crystal; functional; result
N jump between two O neighbors of Si⁴⁺ in amorphous SiO2 (structure A, around site 1, Si-O-Si = 119° and 138°); PET-MAD (a learned potential); "formation energy referenced to the atom in crystalline Si 3.52 eV; reaction energy of the hop 0.188 eV"
Ge hopping along Ge(for Si¹⁺)-O-Si³⁺ at a Si(110)/SiO2 interface, model G (across 28: Si-O-Si 150°) at -2.0% strain; PET-MAD (a learned potential); "formation energy referenced to the atom in crystalline Si 3.10 eV; reaction energy of the hop 1.95 eV"
O–Si⁴⁺–O migration pathway of Tl around site 12 at the SiO2/Si(110) interface (model A, Si–O–Si = 131° and 129°, strain ε = -1.2%); PET-MAD (a learned potential); "formation energy referenced to the atom in crystalline Si -2.05 eV; reaction energy of the hop -0.0369 eV"
elementary silicon diffusion step along the O–Si⁴⁺–O linkage in model A of the Si(001)–SiO2 boundary (around site 21, Si–O–Si = 144° and 139°); PET-MAD (a learned potential); "formation energy referenced to the atom in crystalline Si 4.18 eV; reaction energy of the hop 0.504 eV"
As hopping along Si⁰-Si²⁺-O at a Si(001)/SiO2 interface, model A (entry 32: Si-Si 2.36 Å, Si-O-Si 142°) at -1.2% strain; HSE06 (VASP, on relaxed structures); "formation energy referenced to the atom in crystalline Si 2.95 eV; reaction energy of the hop 0.00830 eV"
elementary Ga diffusion step along Si⁰→Si²⁺→O at the rough interface of SiO2 with (001)-oriented silicon (entry 27, 2.45 Å Si–Si bond, 142° Si–O–Si angle); PET-MAD (a learned potential); "formation energy referenced to the atom in crystalline Si 3.07 eV; activation barrier Ea for the diffusion jump 0.115 eV"
phosphorus diffusion via Si⁰–Si²⁺–O at the -7.0% strained Si(001)/SiO2 interface (model A, entry 3, d(Si–Si) = 2.40 Å, ∠Si–O–Si = 126°); PET-MAD (a learned potential); "formation energy referenced to the atom in crystalline Si 2.96 eV; reaction energy of the hop 0.982 eV"
elementary Pb diffusion step along Si⁰→Si²⁺→O at the rough interface of SiO2 with (001)-oriented silicon (entry 7, 2.40 Å Si–Si bond, 132° Si–O–Si angle); r2SCAN (CP2K, relaxed); "formation energy referenced to the atom in crystalline Si 2.74 eV; reaction energy of the hop -0.824 eV"
As hopping along O-Hf(for Si⁴⁺)-S(for O) at a Si(110)/SiO2 interface, model E (around 25: Si-O-Si 157° and 138°) at -5.0% strain; PET-MAD (a learned potential); "formation energy referenced to the atom in crystalline Si 3.53 eV; reaction energy of the hop -1.50 eV"
B hopping along Si³⁺-O-Si³⁺ at a Si(110)/SiO2 interface, model E (across 21: Si-O-Si 139°); HSE06; "formation energy referenced to the atom in crystalline Si 3.14 eV; reaction energy of the hop -0.170 eV"
Sb jump between two O neighbors of Si⁴⁺ in amorphous SiO2 (structure A, around site 53, Si-O-Si = 132° and 145°); HSE06 (VASP, on relaxed structures); "formation energy referenced to the atom in crystalline Si 1.93 eV; reaction energy of the hop 0.846 eV; activation barrier Ea for the diffusion jump 1.81 eV"
S hopping along O-Si⁴⁺-O at a Si(001)/SiO2 interface, model A (around 31: Si-O-Si 161° and 148°); PET-MAD (a learned potential); "formation energy referenced to the atom in crystalline Si 2.16 eV; activation barrier Ea for the diffusion jump 0.359 eV"
O–Sn_Si–O hop of Ge at a roughened Si(001)/SiO2 interface (Sn at the Si⁴⁺ position, around 13, θ(Si–O–Si) = 132° and 121°); PET-MAD (a learned potential); "formation energy referenced to the atom in crystalline Si 0.833 eV; reaction energy of the hop 0.758 eV"
Al migration along Si¹⁺–O–Si⁴⁺ at the Si(110)/SiO2 interface (model A, crossing 28, Si–O–Si angle 150°); PET-MAD (a learned potential); "formation energy referenced to the atom in crystalline Si -0.186 eV; activation barrier Ea for the diffusion jump 2.55 eV"
O hopping along Si²⁺-NH(for O)-Si²⁺ at a Si(001)/SiO2 interface, model A (across 10: Si-O-Si 139°); PET-MAD (a learned potential); "formation energy referenced to the atom in crystalline Si 2.84 eV; activation barrier Ea for the diffusion jump 0.967 eV"
Si³⁺–O–Ge pathway for Si migration with germanium in place of Si⁴⁺ in model A of the Si(110)–SiO2 interface (across 1, θ(Si–O–Si) = 125°, strain ε = -0.1%); r2SCAN (VASP, relaxed); "formation energy referenced to the atom in crystalline Si 3.37 eV; reaction energy of the hop -1.28 eV"